{"compound": "rutile TiO2 with 2 Y for Ti and 1 O vacancy in 8 formula units", "system": "lowest arrangement found, (110) film clamped to the lattice of MoO2, space group C2", "method": "DFT (PBEsol)", "remark": "not checked against measurements; the rutile cell is partly reconstructed; functionals give different space groups; for one orientation of the dopants; the film keeps a shear from its dopants' order", "in-plane strain imposed via the basal lattice parameter (positive = tensile) [%]": 2.06, "in-plane misfit strain from the c lattice constant (tensile positive) [%]": -11.12}